First-principles data

the gas-phase dissociation GeH2MeCl⁺ → GeH2Cl + CH3⁺ / ωB97M-V//ωB97X-D3(BJ) (remark: not checked against measurements) / E_diss at 0 K: 2.90 eV
wurtzite GaN (P63mc), Si on Ga's site next to interstitial F, in its lowest form at each charge / DD-r2SCAN (remark: not checked against measurements) / lowest principal value of the force dipole tensor at defect charge q = 0 (positive when it dilates the crystal): 1.6 eV / intermediate principal elastic dipole component, charge 0 (sign convention: positive = expansive): 3.2 eV / P_1 in the 0 charge state (elastic dipole principal values ordered P_1 ≥ P_2 ≥ P_3, positive for dilatation of the crystal): 3.6 eV
Al(CH₃)Br/γ-TiAl(110) (Al-terminated) / rev-vdW-DF2 (remark: this method missed its lab check) / formation energy (reference phases: Al(s), HBr(g), CH₄(g), H₂(g)): -1.78 eV
Si(110) with a monolayer of F (one on each outermost Si atom), etch step (*Si)(*SiF)2SiF + H2O(g) + H2O(g) → (*Si)(*SiF)2Si(OH) + HF(g) + H2O(g) (H2O replacing F, with a second H2O as the proton's relay), simulation box with 1.25 nm² in-plane area / HSE06-D3(BJ)//r2SCAN+rVV10 (remark: not checked against measurements) / energy change on co-adsorbing the two unreacted molecules (negative means bound): -0.98 eV / reaction energy from separated reactants to separated products: 0.16 eV / E(adsorbed products) − E(separated reactants): -0.21 eV / total desorption energy of the two gaseous products: 0.36 eV
solid Al2Cu2(OtBu)8, P-1 phase, molecular solid, 1 formula unit in each primitive cell / rev-vdW-DF2 (remark: this method missed its lab check on differences between like compounds; the crystal's bond lengths may be wrong, to judge by measurements; this functional's sublimation energies depend on the pseudopotentials) / electronic sublimation energy (no vibrational corrections): 178.4 kJ mol⁻¹ / molar enthalpy of sublimation at T = 298 K, taken as the electronic sublimation energy minus 2RT: 173.4 kJ mol⁻¹ / negative of the intermolecular lattice energy: 186.7 kJ mol⁻¹ / energy of the gas-phase optimised molecule relative to the isolated molecule in its crystal conformation: -8.3 kJ mol⁻¹
ligand loss from Ta(N(CH₃)₂)5* to give Ta(N(CH₃)₂)4* and N(CH₃)₂* on aluminum-terminated Al₃Ta(110) / harmonic transition-state theory on RPBE//rev-vdW-DF2 / base-10 logarithm of the per-site reverse rate constant in s⁻¹ at 300 °C and unit coverages: -7.6 / log10 of the reactive sticking probability at 300 °C: -28.7
adsorbed cyclo-CH(CH₃)CH₂CH₂CH₂CH₂ on the (211) surface of iridium / r2SCAN+rVV10//rev-vdW-DF2 (remark: the same calculation in rev-vdW-DF2 missed its lab check) / E_ad (negative = bound): -1.09 eV / formation energy relative to CH₄(g) and H₂(g): 3.47 eV
intermediate in the aqueous oxidation of the Si-Si bond of Si(SiH3)(NH2)(OH)-SiH3 (a cluster model of silicon with nitrogen) by H2O2, 3 further explicit waters, etchant at 1 mol/L, multistep oxidation; at this point: adduct / ωB97M-V/SMD//B3LYP-D4 / Si–Si(leaving group) Wiberg bond index: 0.91 / IAO atomic charge at the Si centre: 1.04 e / IAO partial charge of the leaving silicon atom: 0.31 e
Rh(CH₂CHCH₂)₂(CH₂CHCH) on Rh(111) / rev-vdW-DF2 / Bader charge on the adsorbate (net): -0.23 e / Δφ on adsorption at 1.57 nm² per adsorbate: -0.89 eV / top harmonic vibrational frequency of the adsorbed species: 3105 1/cm
wurtzite Al₀.₆₇Sc₀.₃₃N(0001) thin-film capacitor with its top and bottom Pd(111) electrodes shorted together, 8 cation planes thick, ordered alloy with zigzag chains of the rarer cation, fcc Pd strained to fit the film, abrupt single-domain model, at the interface that the polarization points away from / r2SCAN+rVV10 (remark: not checked against measurements) / distance between the film's outermost cation plane and the first electrode plane: 2.53 angstrom / buckling of the first electrode layer: 0.37 angstrom / areal charge density σ of the nearer electrode half from Bader analysis: 0.90 e/nm² / average Bader charge of the film's outermost N atoms: -1.86 e / furthest extent of the film's nitrogen beyond its last cation layer towards the electrode: 0.51 angstrom
amorphous InGaZnO4 of low density (5.24 g/cm³), O atom (neighbours Zn at 1.87 Å (which has 4 O), Zn at 1.97 Å (4 O), In at 2.06 Å (5 O); 2.54 Å from the defect) at interstitial H (charge 0; as H on metal; nearest metals Zn at 1.7 Å, In at 2.2 Å, Zn at 2.5 Å, Ga at 2.8 Å and In at 3.1 Å) / LAK on r2SCAN geometries (remark: a learned potential made the glass; the structure isn't a minimum in HSE06; this form is never the stable one in HSE06) / integrated s spin density within the atom's PAW sphere: 0.004 electrons / spin-up minus spin-down p occupancy of the atom's PAW sphere: 0.096 electrons
gaseous Mo(NMe2)4, name: tetrakis(dimethylamido)molybdenum / binary-encounter-Bethe (BEB) theory on Hartree-Fock orbitals with an ωB97M-V threshold (remark: not checked against measurements; its ionization threshold is unsure; Hartree-Fock's electronic state may differ from DFT's) / rate coefficient for ionization by electron impact (Maxwell–Boltzmann distribution, k_BT_e = 2 eV): 2.7e-15 m³/s / rate coefficient for ionization by electron impact (Maxwell–Boltzmann distribution, k_BT_e = 3 eV): 1.3e-14 m³/s / rate coefficient for ionization by electron impact (Maxwell–Boltzmann distribution, k_BT_e = 5 eV): 5.9e-14 m³/s / rate coefficient for ionization by electron impact (Maxwell–Boltzmann distribution, k_BT_e = 10 eV): 2.7e-13 m³/s
Ge dangling bond with mixed back-bonding (two Si, one Ge) near SiO₂-covered relaxed Si₀.₅Ge₀.₅(001), 0.5 Å into the Si0.5Ge0.5 from interface 2, total charge 0, reaction: Ge• + H2 → Ge-H + H / HISS (remark: one path at one site in one model; the released atom ends up bonded, not free; the same calculation in HSE06 missed its lab check) / E_a (forward): 1.40 eV
short-circuited metal-ferroelectric-metal capacitor of P4mm KNbO₃(001) with NbO₂-terminated SrNbO₃(001) as the metal, 17 cation planes thick, ending in KO, cubic perovskite SrNbO3 strained to fit the film, abrupt single-domain model, polarity named as it started / spin-polarized r2SCAN+rVV10 on geometries relaxed without spin (remark: the same calculation in HSE06 missed its lab check; the film lost most of its polarization as it relaxed; sensitive to the k-mesh; carriers spilled into the film in r2SCAN+rVV10, so barriers and fields reflect a pinned band edge, not the interface; rough, as the potential in the film isn't linear) / E_C − E_F at the interface that the polarisation points away from: -0.46 eV / Φ_n (P pointing toward the interface): -0.44 eV / hole Schottky barrier height with polarization pointing away from the interface: 2.40 eV / hole barrier height for polarization directed toward the interface: 2.39 eV
Pbcn-phase HfO₂ with Ba substituting 3.12% of the cations, compensated by O vacancies at 1.56% of O sites, zero external stress, random alloy modelled by one Hf₃₁BaO₆₃ SQS / HSE06 on r2SCAN+rVV10 geometries (remark: not checked against measurements) / energy referenced to the polar Pca21 structure: 8.4 meV per formula unit
bare rutile SnO2(110), reaction Sn(OCH3)* + CH3OH(g) → Sn(OCH3)2* + H* (on O) at a top Sn atom (originally bonded to 5 O), 1.29 nm² cell / RPBE//r2SCAN+rVV10 (remark: not checked against measurements; a state may be metastable; sensitive to the slab's thickness) / ΔE_rxn for the ligand-uptake step: 0.47 eV
gaseous ZnMe(O2CH), name: (formato)(methyl)zinc / ωB97M-V//ωB97X-D3(BJ) / change in cation energy upon geometry optimization from the neutral structure: -0.61 eV
titanium disilicide (Fddd), V_Ti-V_Si divacancy, lattice parameters ordered a < b < c / r2SCAN (remark: not checked against measurements) / pair binding energy for Si vacancy and Ti vacancy (positive if bound): 0.54 eV
β-gallium(III) oxide (C2/m), Li(Ga)-Va(O) pair, ground-state structure at each charge state q / DD-r2SCAN (remark: not checked against measurements) / lowest principal value of the force dipole tensor at defect charge q = 0 (positive when it dilates the crystal): -1.1 eV / intermediate principal elastic dipole component, charge 0 (sign convention: positive = expansive): 3.1 eV / P_1 in the 0 charge state (elastic dipole principal values ordered P_1 ≥ P_2 ≥ P_3, positive for dilatation of the crystal): 4.6 eV
cyclo[CH(CH₂CH₃)CH₂CH₂CH₂CH₂] adsorbed on δ-phase Ni₂Si(100) with Ni termination (axes b < a < c) / rev-vdW-DF2 / closest H(ads)–Ni(surf) contact: 1.77 angstrom / maximum C-C bond length within the adsorbate: 1.55 angstrom / intra-adsorbate C–H bond length: 1.14 angstrom
EtSH adsorbed on amorphous SiO2 with 4.1 F per nm², coverage 0.69 per nm², intact / r2SCAN+rVV10 (remark: not checked against measurements; one small patch, and a learned potential made the glass; the surface is metastable, as it has a lower form) / energy of adsorption, negative when adsorption is favorable: -0.45 eV
Ir(C₂H₅)(CO)₃ on Al/Ir-terminated IrAl(110) / RPBE//rev-vdW-DF2 (remark: the same calculation in rev-vdW-DF2 missed its lab check) / formation energy (reference phases: Ir(s), CH₄(g), H₂O(g), H₂(g)): 6.46 eV
amorphous Al₂O₃ with 7.2 OH/nm², H2 adsorbed on a full inhibitor layer of ethanethiol (bound by EtSH + OH* → C2H5S* + H2O; 4.5 per nm²), 1.11 nm² of surface per supercell / transition-state theory on rev-vdW-DF2//r2SCAN+rVV10 (remark: r2SCAN+rVV10 missed its lab check on layers' densities and losses; one patch of a glass that a learned potential made; the slab has a lower form) / log10 k_des (k_des in s⁻¹) for desorption of the intact molecule at 350 °C: 13.1 / log10 k_des (k_des in s⁻¹) for desorption of the intact molecule at 450 °C: 13.0
bimolecular surface step from Al(N(CH₃)₂)3* + RuCl₄* to Al(N(CH₃)₂)3Cl* + RuCl₃* on RuAl(100) terminated by Al atoms / harmonic transition-state theory on RPBE//rev-vdW-DF2 (remark: the barrier may be too low, as DFT didn't follow the whole path; a lower minimum lies just before the saddle; only an estimate, as no saddle converged) / base-10 logarithm of the per-site forward rate constant in s⁻¹ at 200 °C and unit coverages: 8.8 / base-10 logarithm of the per-site forward rate constant in s⁻¹ at 300 °C and unit coverages: 9.6 / base-10 logarithm of the per-site forward rate constant in s⁻¹ at 400 °C and unit coverages: 10.2